First-principles data

When an O atom (neighbours Ga at 1.88 Å (which has 4 O), Zn at 2.02 Å (4 O), Zn at 2.18 Å (6 O), In at 2.23 Å (5 O); 3.04 Å from the defect) at an O vacancy (charge +1; the missing O was bonded to 2 In and 1 Ga; nearest metals In at 2.0 Å, Ga at 2.0 Å, In at 2.7 Å, Ga at 2.9 Å and Zn at 3.3 Å) in low-density a-InGaZnO₄ model with ρ = 5.53 g·cm⁻³ is calculated with HSE06 on r²SCAN geometries (remark: not checked against measurements; a learned potential made the glass; this form is never the stable one in HSE06), the isotropic ¹⁷O hyperfine constant a_iso is -36.6 MHz, the smallest-magnitude principal value of the ¹⁷O hyperfine tensor is -19.7 MHz, the ¹⁷O hyperfine principal value (intermediate in magnitude) is -20.0 MHz and the principal ¹⁷O HFCC (largest in magnitude) is -70.2 MHz.
When an O atom (neighbours Ga at 1.82 Å (which has 4 O), Ga at 1.89 Å (3 O), Zn at 2.22 Å (4 O), Zn at 2.35 Å (4 O); 3.77 Å from the defect) at an O vacancy holding one H (charge 0; as H on metal; the missing O was bonded to 2 Ga and 1 Zn; nearest metals Ga at 1.9 Å, Ga at 2.0 Å, Ga at 2.5 Å, Zn at 2.5 Å and Zn at 3.1 Å) in gallium zinc oxide (amorphous, 1 Ga per 5 Zn) is calculated with HSE06 on r²SCAN geometries (remark: not checked against measurements; a learned potential made the glass; this form is never the stable one in HSE06), the isotropic ¹⁷O hyperfine constant a_iso is -19.9 MHz, the smallest-magnitude principal value of the ¹⁷O hyperfine tensor is -7.2 MHz, the ¹⁷O hyperfine principal value (intermediate in magnitude) is -7.4 MHz and the principal ¹⁷O HFCC (largest in magnitude) is -45.2 MHz.
When an O atom (neighbours Ga at 1.79 Å (which has 3 O), Ga at 1.99 Å (5 O), In at 2.14 Å (5 O); 2.1 Å from the defect) at an O vacancy (charge +1; the missing O was bonded to 2 Ga and 1 Zn; nearest metals Zn at 2.0 Å, Ga at 2.3 Å, Ga at 2.4 Å, Ga at 3.0 Å and In at 3.4 Å) in a-InGaZnO (In:Ga:Zn = 1:3:2) is calculated with LAK on r²SCAN geometries (remark: not checked against measurements; a learned potential made the glass; this form is never the stable one in HSE06), the isotropic ¹⁷O hyperfine constant a_iso is -74.0 MHz, the smallest-magnitude principal value of the ¹⁷O hyperfine tensor is -61.0 MHz, the ¹⁷O hyperfine principal value (intermediate in magnitude) is -62.0 MHz and the principal ¹⁷O HFCC (largest in magnitude) is -101 MHz.
We ran r2SCAN on an O atom (neighbours Ga at 1.86 Å (which has 3 O), Ga at 1.89 Å (4 O), Zn at 2.02 Å (4 O); 3.23 Å from the defect) at an O vacancy holding one H (charge 0; as H on metal; the missing O was bonded to 2 Ga and 1 Zn; nearest metals Zn at 1.8 Å, Ga at 1.9 Å, Ga at 2.1 Å, Zn at 3.4 Å and Ga at 3.5 Å) in gallium zinc oxide (amorphous, 1 Ga per 1 Zn) (remark: not checked against measurements; a learned potential made the glass; this form is never the stable one in HSE06) and found that its isotropic ¹⁷O hyperfine constant a_iso is -49.3 MHz, its smallest-magnitude principal value of the ¹⁷O hyperfine tensor is -40.1 MHz, its ¹⁷O hyperfine principal value (intermediate in magnitude) is -40.2 MHz and its principal ¹⁷O HFCC (largest in magnitude) is -67.7 MHz.
When an O atom (neighbours Ga at 1.84 Å (which has 3 O), Ga at 1.86 Å (4 O), Zn at 2.03 Å (4 O); 2.85 Å from the defect) at an O vacancy (charge +1; the missing O was bonded to 2 Ga and 2 Zn; nearest metals Ga at 1.8 Å, Ga at 1.9 Å, Zn at 2.5 Å, Zn at 2.7 Å and Zn at 3.3 Å) in a-InGaZnO (In:Ga:Zn = 1:1:4) is calculated with HSE06 on r²SCAN geometries (remark: not checked against measurements; a learned potential made the glass; it may ionize in a larger cell; this form is never the stable one in HSE06), the isotropic ¹⁷O hyperfine constant a_iso is -56.3 MHz, the smallest-magnitude principal value of the ¹⁷O hyperfine tensor is -48.1 MHz, the ¹⁷O hyperfine principal value (intermediate in magnitude) is -48.4 MHz and the principal ¹⁷O HFCC (largest in magnitude) is -72.3 MHz.
We ran HSE06 on r²SCAN geometries on an O atom (neighbours Zn at 1.92 Å (which has 4 O), Zn at 1.97 Å (4 O), Zn at 1.97 Å (4 O); 2.54 Å from the defect) at interstitial H (charge 0; as H on metal; nearest metals Zn at 1.8 Å, Zn at 1.8 Å, Zn at 2.0 Å, Zn at 2.6 Å and Ga at 2.8 Å) in amorphous Ga-Zn oxide (Ga:Zn = 1:2) (remark: a learned potential made the glass; the structure isn't a minimum in HSE06; this form is never the stable one in HSE06) and found that its isotropic ¹⁷O hyperfine constant a_iso is -17.8 MHz, its smallest-magnitude principal value of the ¹⁷O hyperfine tensor is 12.1 MHz, its ¹⁷O hyperfine principal value (intermediate in magnitude) is 12.9 MHz and its principal ¹⁷O HFCC (largest in magnitude) is -78.5 MHz.
When an O atom (neighbours Zn at 1.90 Å (which has 3 O), In at 2.07 Å (5 O), In at 2.07 Å (4 O); 3.07 Å from the defect) at an O vacancy (charge +1; the missing O was bonded to 1 In and 3 Zn; nearest metals Zn at 1.6 Å, Zn at 1.9 Å, In at 2.5 Å, Zn at 3.2 Å and Zn at 3.5 Å) in a-InGaZnO (In:Ga:Zn = 2:1:2) is calculated with HSE06 on r²SCAN geometries (remark: not checked against measurements; a learned potential made the glass; this form is never the stable one in HSE06), the isotropic ¹⁷O hyperfine constant a_iso is -27.1 MHz, the smallest-magnitude principal value of the ¹⁷O hyperfine tensor is -20.7 MHz, the ¹⁷O hyperfine principal value (intermediate in magnitude) is -21.1 MHz and the principal ¹⁷O HFCC (largest in magnitude) is -39.5 MHz.
We ran HSE06 on r²SCAN geometries on an O atom (neighbours Ga at 1.98 Å (which has 5 O), In at 2.10 Å (5 O), Ga at 2.13 Å (4 O), In at 2.15 Å (6 O); 2.5 Å from the defect) at an O vacancy holding two H (charge +1; as H2; the missing O was bonded to 1 In and 2 Ga; nearest metals Ga at 2.1 Å, In at 2.5 Å, Ga at 2.6 Å, Ga at 2.9 Å and Ga at 3.4 Å) in a-InGaZnO (In:Ga:Zn = 1:4:1) (remark: not checked against measurements; a learned potential made the glass; this form is never the stable one in HSE06) and found that its isotropic ¹⁷O hyperfine constant a_iso is -29.1 MHz, its smallest-magnitude principal value of the ¹⁷O hyperfine tensor is -23.0 MHz, its ¹⁷O hyperfine principal value (intermediate in magnitude) is -23.1 MHz and its principal ¹⁷O HFCC (largest in magnitude) is -41.3 MHz.
When an O atom (neighbours Ga at 1.83 Å (which has 3 O), Zn at 1.93 Å (4 O), Ga at 1.95 Å (6 O); 2.91 Å from the defect) at an O vacancy holding one H (charge 0; as H on metal; the missing O was bonded to 3 Ga; nearest metals Ga at 1.9 Å, Ga at 1.9 Å, Ga at 2.0 Å, Ga at 3.6 Å and Zn at 3.7 Å) in amorphous Ga-Zn oxide (Ga:Zn = 5:1) is calculated with HSE06 on r²SCAN geometries (remark: not checked against measurements; a learned potential made the glass; this form is never the stable one in HSE06), the isotropic ¹⁷O hyperfine constant a_iso is -106 MHz, the smallest-magnitude principal value of the ¹⁷O hyperfine tensor is -80.0 MHz, the ¹⁷O hyperfine principal value (intermediate in magnitude) is -81.0 MHz and the principal ¹⁷O HFCC (largest in magnitude) is -156 MHz.
When an O atom (neighbours In at 2.12 Å (which has 6 O), In at 2.12 Å (4 O), In at 2.14 Å (4 O), In at 2.23 Å (6 O); 2.61 Å from the defect) at an O vacancy (charge +1; the missing O was bonded to 4 In; nearest metals In at 2.0 Å, In at 2.3 Å, In at 2.4 Å, In at 2.6 Å and In at 3.7 Å) in a-InGaZnO (In:Ga:Zn = 5:1:3) is calculated with HSE06 on r²SCAN geometries (remark: not checked against measurements; a learned potential made the glass; it may ionize in a larger cell; this form is never the stable one in HSE06), the isotropic ¹⁷O hyperfine constant a_iso is -72.6 MHz, the smallest-magnitude principal value of the ¹⁷O hyperfine tensor is -59.9 MHz, the ¹⁷O hyperfine principal value (intermediate in magnitude) is -60.4 MHz and the principal ¹⁷O HFCC (largest in magnitude) is -97.5 MHz.
When an O atom (neighbours Ga at 1.85 Å (which has 4 O), Zn at 2.02 Å (4 O), In at 2.23 Å (5 O); 2.41 Å from the defect) at an O vacancy (charge +1; the missing O was bonded to 1 In, 2 Ga and 1 Zn; nearest metals Ga at 1.7 Å, Zn at 1.9 Å, In at 2.5 Å, Ga at 2.7 Å and Ga at 3.0 Å) in a-InGaZnO (In:Ga:Zn = 1:3:6) is calculated with HSE06 on r²SCAN geometries (remark: not checked against measurements; a learned potential made the glass; it may ionize in a larger cell; this form is never the stable one in HSE06), the isotropic ¹⁷O hyperfine constant a_iso is -62.5 MHz, the smallest-magnitude principal value of the ¹⁷O hyperfine tensor is -58.2 MHz, the ¹⁷O hyperfine principal value (intermediate in magnitude) is -58.8 MHz and the principal ¹⁷O HFCC (largest in magnitude) is -70.6 MHz.
We ran r2SCAN on an O atom (neighbours In at 2.06 Å (which has 4 O), In at 2.15 Å (4 O), In at 2.24 Å (6 O); 3.65 Å from the defect) at an O vacancy holding one H (charge 0; as H on metal; the missing O was bonded to 1 In, 2 Ga and 1 Zn; nearest metals In at 1.8 Å, Ga at 2.0 Å, Zn at 2.2 Å, Ga at 2.5 Å and Ga at 3.5 Å) in a-InGaZnO (In:Ga:Zn = 3:2:1) (remark: not checked against measurements; a learned potential made the glass; it may ionize in a larger cell; this form is never the stable one in HSE06) and found that its isotropic ¹⁷O hyperfine constant a_iso is -46.9 MHz, its smallest-magnitude principal value of the ¹⁷O hyperfine tensor is -36.5 MHz, its ¹⁷O hyperfine principal value (intermediate in magnitude) is -36.8 MHz and its principal ¹⁷O HFCC (largest in magnitude) is -67.6 MHz.
When an O atom (neighbours In at 2.12 Å (which has 4 O), In at 2.13 Å (6 O), In at 2.15 Å (5 O); 2.91 Å from the defect) at an O vacancy (charge +1; the missing O was bonded to 1 In and 3 Zn; nearest metals Zn at 2.0 Å, In at 2.0 Å, Zn at 2.3 Å, Zn at 2.4 Å and Zn at 3.6 Å) in indium zinc oxide (amorphous, 1 In per 5 Zn) is calculated with r2SCAN (remark: not checked against measurements; a learned potential made the glass; this form is never the stable one in HSE06), the isotropic ¹⁷O hyperfine constant a_iso is -40.2 MHz, the smallest-magnitude principal value of the ¹⁷O hyperfine tensor is -26.9 MHz, the ¹⁷O hyperfine principal value (intermediate in magnitude) is -27.4 MHz and the principal ¹⁷O HFCC (largest in magnitude) is -66.4 MHz.
When an O atom (neighbours Zn at 1.95 Å (which has 4 O), Zn at 1.97 Å (5 O), In at 2.11 Å (5 O), Zn at 2.13 Å (4 O); 2.52 Å from the defect) at interstitial H (charge 0; as unbonded H; nearest metals Zn at 2.3 Å, Ga at 2.5 Å, Zn at 2.7 Å, Ga at 2.7 Å and In at 2.7 Å) in a-InGaZnO (In:Ga:Zn = 1:2:1) is calculated with r2SCAN (remark: a learned potential made the glass; this form is never the stable one in HSE06), the isotropic ¹⁷O hyperfine constant a_iso is -13.7 MHz, the smallest-magnitude principal value of the ¹⁷O hyperfine tensor is -5.3 MHz, the ¹⁷O hyperfine principal value (intermediate in magnitude) is -5.5 MHz and the principal ¹⁷O HFCC (largest in magnitude) is -30.4 MHz.
We ran HSE06 on r²SCAN geometries on an O atom (neighbours Ga at 1.88 Å (which has 4 O), In at 2.22 Å (5 O), In at 2.23 Å (6 O), In at 2.37 Å (6 O); 3.46 Å from the defect) at an O vacancy (charge +1; the missing O was bonded to 2 In and 1 Ga; nearest metals In at 1.9 Å, In at 2.0 Å, Ga at 2.3 Å, Ga at 3.6 Å and Ga at 3.6 Å) in indium gallium oxide (amorphous, 1 In per 1 Ga) (remark: not checked against measurements; a learned potential made the glass; this form is never the stable one in HSE06) and found that its isotropic ¹⁷O hyperfine constant a_iso is -46.7 MHz, its smallest-magnitude principal value of the ¹⁷O hyperfine tensor is -38.5 MHz, its ¹⁷O hyperfine principal value (intermediate in magnitude) is -38.6 MHz and its principal ¹⁷O HFCC (largest in magnitude) is -63.0 MHz.
We ran r2SCAN on an O atom (neighbours Zn at 1.95 Å (which has 4 O), In at 2.04 Å (4 O), In at 2.11 Å (6 O); 3.3 Å from the defect) at an O vacancy (charge +1; the missing O was bonded to 2 In and 1 Ga; nearest metals Ga at 1.8 Å, In at 2.0 Å, In at 2.9 Å, In at 3.3 Å and Zn at 3.3 Å) in a-InGaZnO (In:Ga:Zn = 3:1:1) (remark: not checked against measurements; a learned potential made the glass; this form is never the stable one in HSE06) and found that its isotropic ¹⁷O hyperfine constant a_iso is -35.5 MHz, its smallest-magnitude principal value of the ¹⁷O hyperfine tensor is -27.4 MHz, its ¹⁷O hyperfine principal value (intermediate in magnitude) is -27.6 MHz and its principal ¹⁷O HFCC (largest in magnitude) is -51.5 MHz.
When an O atom (neighbours Zn at 1.94 Å (which has 4 O), Zn at 1.96 Å (4 O), Zn at 2.04 Å (4 O), Zn at 2.05 Å (4 O); H at 2.23 Å; 2.23 Å from the defect) at interstitial H (charge 0; as H on metal; nearest metals Zn at 1.7 Å, In at 2.1 Å, Zn at 2.4 Å, Zn at 2.9 Å and In at 3.0 Å) in indium zinc oxide (amorphous, 1 In per 1 Zn) is calculated with HSE06 on r²SCAN geometries (remark: a learned potential made the glass; the structure isn't a minimum in HSE06; this form is never the stable one in HSE06), the isotropic ¹⁷O hyperfine constant a_iso is -48.7 MHz, the smallest-magnitude principal value of the ¹⁷O hyperfine tensor is -24.9 MHz, the ¹⁷O hyperfine principal value (intermediate in magnitude) is -25.0 MHz and the principal ¹⁷O HFCC (largest in magnitude) is -96.1 MHz.
When an O atom (neighbours Ga at 1.91 Å (which has 4 O), Zn at 2.00 Å (4 O), Zn at 2.03 Å (4 O), In at 2.27 Å (4 O); 2.77 Å from the defect) at an O vacancy (charge +1; the missing O was bonded to 1 In and 2 Zn; nearest metals Zn at 2.0 Å, Zn at 2.3 Å, In at 2.3 Å, Ga at 3.3 Å and Ga at 3.5 Å) in a-InGaZnO (In:Ga:Zn = 1:1:2) is calculated with HSE06 on r²SCAN geometries (remark: not checked against measurements; a learned potential made the glass; it may ionize in a larger cell; this form is never the stable one in HSE06), the isotropic ¹⁷O hyperfine constant a_iso is -129 MHz, the smallest-magnitude principal value of the ¹⁷O hyperfine tensor is -121 MHz, the ¹⁷O hyperfine principal value (intermediate in magnitude) is -122 MHz and the principal ¹⁷O HFCC (largest in magnitude) is -142 MHz.
We ran r2SCAN on an O atom (neighbours Ga at 1.85 Å (which has 3 O), Zn at 1.99 Å (4 O), In at 2.22 Å (6 O); 2.9 Å from the defect) at an O vacancy holding one H (charge 0; as H on metal; the missing O was bonded to 3 In and 1 Ga; nearest metals Zn at 1.7 Å, Ga at 1.8 Å, In at 2.5 Å, Zn at 2.9 Å and Zn at 3.5 Å) in a-InGaZnO (In:Ga:Zn = 3:1:2) (remark: not checked against measurements; a learned potential made the glass; this form is never the stable one in HSE06) and found that its isotropic ¹⁷O hyperfine constant a_iso is -51.6 MHz, its smallest-magnitude principal value of the ¹⁷O hyperfine tensor is -40.9 MHz, its ¹⁷O hyperfine principal value (intermediate in magnitude) is -41.2 MHz and its principal ¹⁷O HFCC (largest in magnitude) is -72.8 MHz.
When an O atom (neighbours Ga at 1.81 Å (which has 4 O), Ga at 1.87 Å (5 O), Ga at 2.01 Å (5 O); 2.74 Å from the defect) at an O vacancy holding one H (charge 0; as H on metal; the missing O was bonded to 2 Ga; nearest metals Ga at 1.2 Å, Ga at 2.2 Å, Ga at 3.2 Å, Ga at 3.5 Å and Ga at 3.5 Å) in amorphous Ga2O3 is calculated with r2SCAN (remark: not checked against measurements; a learned potential made the glass; this form is never the stable one in HSE06), the isotropic ¹⁷O hyperfine constant a_iso is -32.3 MHz, the smallest-magnitude principal value of the ¹⁷O hyperfine tensor is -26.0 MHz, the ¹⁷O hyperfine principal value (intermediate in magnitude) is -26.6 MHz and the principal ¹⁷O HFCC (largest in magnitude) is -44.3 MHz.
When an O atom (neighbours Zn at 1.92 Å (which has 4 O), Ga at 2.02 Å (5 O), In at 2.26 Å (5 O), In at 2.37 Å (5 O); 2.54 Å from the defect) at an O vacancy (charge +1; the missing O was bonded to 2 In and 2 Zn; nearest metals In at 1.8 Å, Zn at 1.8 Å, Zn at 2.4 Å, In at 2.4 Å and Zn at 3.7 Å) in amorphous In-Ga-Zn oxide (In:Ga:Zn = 2:1:3) is calculated with r2SCAN (remark: not checked against measurements; a learned potential made the glass; it may ionize in a larger cell; this form is never the stable one in HSE06), the isotropic ¹⁷O hyperfine constant a_iso is -39.8 MHz, the smallest-magnitude principal value of the ¹⁷O hyperfine tensor is -27.9 MHz, the ¹⁷O hyperfine principal value (intermediate in magnitude) is -28.0 MHz and the principal ¹⁷O HFCC (largest in magnitude) is -63.4 MHz.
We ran LAK on r²SCAN geometries on an O atom (neighbours Zn at 2.05 Å (which has 4 O), Zn at 2.06 Å (4 O), In at 2.22 Å (5 O), In at 2.28 Å (5 O); H at 2.14 Å; 2.14 Å from the defect) at interstitial H (charge 0; as H on metal; nearest metals Zn at 1.8 Å, Zn at 1.9 Å, In at 2.1 Å, Zn at 2.1 Å and In at 3.2 Å) in a-InGaZnO (In:Ga:Zn = 5:1:6) (remark: a learned potential made the glass; the structure isn't a minimum in HSE06; this form is never the stable one in HSE06) and found that its isotropic ¹⁷O hyperfine constant a_iso is -60.0 MHz, its smallest-magnitude principal value of the ¹⁷O hyperfine tensor is -31.0 MHz, its ¹⁷O hyperfine principal value (intermediate in magnitude) is -31.0 MHz and its principal ¹⁷O HFCC (largest in magnitude) is -117 MHz.
When an O atom (neighbours Zn at 1.93 Å (which has 4 O), Zn at 2.00 Å (4 O), Zn at 2.02 Å (4 O), In at 2.33 Å (6 O); 3.11 Å from the defect) at an O vacancy (charge +1; the missing O was bonded to 2 In and 2 Zn; nearest metals In at 1.8 Å, Zn at 2.3 Å, Zn at 2.6 Å, In at 2.6 Å and Zn at 3.3 Å) in indium zinc oxide (amorphous, 2 In per 1 Zn) is calculated with LAK on r²SCAN geometries (remark: not checked against measurements; a learned potential made the glass; it may ionize in a larger cell; this form is never the stable one in HSE06), the isotropic ¹⁷O hyperfine constant a_iso is -57.8 MHz, the smallest-magnitude principal value of the ¹⁷O hyperfine tensor is -42.0 MHz, the ¹⁷O hyperfine principal value (intermediate in magnitude) is -42.0 MHz and the principal ¹⁷O HFCC (largest in magnitude) is -89.5 MHz.